Calculated properties

H interstitial in amorphous In-Sn-Zn-O (In:Sn:Zn = 3:1:2), 145-atom sample no. 2, Fermi level at the conduction band minimum, against ½H2 by HSE06 (relaxed in HSE06) (remark: a learned potential made the glass; the activation energy is too high, to judge by measurements on In-Ga-Zn oxides) → lowest formation energy plus long-range migration barrier (charge +1) -0.26 eV
interstitial H in amorphous In-Ga oxide (In:Ga = 1:2), 180-atom sample no. 6, Fermi level at the conduction band minimum, against ½H2 by r2SCAN (remark: a learned potential made the glass; the activation energy is too high, to judge by measurements) → lowest formation energy plus long-range migration barrier (charge +1) 0.31 eV
interstitial H in non-crystalline In-Si oxide of metal ratio In:Si = 5:1, 155-atom sample no. 3, Fermi level at the conduction band minimum, against ½H2 by HISS (remark: a learned potential made the glass; the activation energy is too high, to judge by measurements on In-Ga-Zn oxides) → lowest formation energy plus long-range migration barrier (charge +1) 0.50 eV